First-principles data

[PBEsol] Ge1 N1 Ti2 in #166, neutral Ge vacancy, supercell of 28 atoms: D(E) averaged from about 0.4 eV below to about 0.4 eV above E_F = 0.624 states/eV per atom
[SevenNet-l3i5 (machine-learned potential)] C3 Si1 V4 in #194: bulk elastic modulus = 246 GPa
[r²SCAN] Ag2 Ba1 F2 Sr1 Te2 in #99, substitutional Y on the Sr site, 1 in every 4 substituted: a = 4.407 Å, c = 9.794 Å, doped-site bond distance d_avg, averaged over the 4 nearest neighbours = 2.264 Å, relative change in mean atomic volume = -0.622 %
[HSE06] Mg1 O3 V1(110) in #63, 14.0 Å thick film: maximum atom-resolved spin moment = 0.784 Bohr magnetons
[HSE06] Mg2HfSnO6 in R3, neutral Mg vacancy (site 1 of 2), 40-atom cell: calculated width of the largest electronic gap close to E_F = 4.443 eV, calculated occupied-unoccupied gap = 0.251 eV, net spin magnetisation per cell = 2 Bohr magnetons, maximum atom-resolved spin moment = 0.335 Bohr magnetons
[PBEsol] AuAg4, (10-11) film, about 10 Å thick ({733} on the underlying cubic axes), with Cu for the outermost Ag: D(E) averaged from about 0.2 eV below to about 0.2 eV above E_F = 0.257 states/eV per atom
[PBEsol] Ti2CAs in R-3m, (11-20) surface, 6.3 Å film: work function φ = 4.25 eV
[PBEsol] Al3 Co1 Cu2 Hf2 Zr1(010) in #38, 5.6 Å thick film: work function φ = 3.53 eV
[r2SCAN+SOC] Ca2 Pd1(10-10) in #189, 20.5 Å thick film: work function φ = 2.68 eV
[optPBE-vdW] O1 Po1 Th1 in #129: conduction-band effective mass = 0.46 m0
[SevenNet-0 (machine-learned potential)] Co1 Fe2 Pt3 in #65: bulk elastic modulus = 229 GPa
[Stillinger-Weber (force field)] Hg1 S3 Se1 Zn3 in #160: softest optical mode frequency at q = 0 (negative if unstable) = 45.31 cm^-1
[HSEsol] ZnGeO3 ilmenite(10-11), 4.1 Å thick film: calculated energy band gap = 3.87 eV
[PBEsol] Ba1 O8 Sr5 Ti1 in #123, intermediate defect pair: E(pair) − E(isolated defects) = -0.003 eV
[MS-PBEl] Nb2 Si2 W1 in #127: D(E) averaged from about 0.2 eV below to about 0.2 eV above E_F = 0.539 states/eV per atom
[PET-OMAD-S (machine-learned potential)] S1 Sc2 Te1(11-20) in #160, 3.8 Å thick film: surface energy per unit area = 0.89 J m⁻²
[rev-vdW-DF2] O1-NiO2 in #164: volume per atom = 9.8 Å³/atom
[r2SCAN-L] Mg3 Y1 Zn3 in #176: calculated energy band gap = 0.00 eV
[r²SCAN] H1 Lu1 O1 Se1 in #11 (remark: doubtful): harmonic mean of the directional hole effective masses = 0.769 m0
[MEAM (force field)] Co1 Cr5 in #65: volume per atom = 11.6 Å³/atom
[HSE12] O2 Zn1(001) in #205, 9.8 Å thick film: calculated E_g (direct) = 4.583 eV
[r²SCAN] B2 C1 Rh2 Sm1(100) in #139, 3.8 Å thick film (remark: doubtful: the cell isn't fully relaxed): work function φ = 3.77 eV
[HSE06] Ni1 O8 Pt3 in #166, sheet, 1L nanosheet: electron affinity = 6.23 eV
[vdW-DF3-opt1] Ge9 Sn7 in #8, neutral Ge vacancy (site 3 of 9), 48-atom simulation cell, Sn-rich chemical potentials (remark: doubtful: it includes the strain energy of another functional's geometry): formation energy = 0.20 eV